Computed values

formula  case  method  remark  forward barrier E<sub>a</sub>,fwd, referenced to the adsorbed reactant [eV]  transition-state energy relative to the gas-phase reactant [eV]
reaction Ru(Me-amd)2(CO)2* → Ru(Me-amd)2(CO)* + CO* on Ru(0001) precovered with 5.0 H per nm²  1.59 nm² cell, Me-amd: N,N'-dimethylacetamidinate  rev-vdW-DF2  this method missed its lab check on clean surfaces' barriers; the search may have missed a lower arrangement of the layer  0.26  -4.27